First-principles data

crystal & space group & case & functional & DOS near EF (about ±0.4 eV) [states/eV per atom] & spin polarization near the Fermi level [%] & total spin magnetic moment of the cell [μB] & highest spin magnetic moment among all atomic sites [μB] \\
\hline
L12 CrPt3 & Pm-3m & Au substituting for Pt, 1 in 24 & PBEsol & 1.054 & 62.76 & 21.26 & 2.765 \\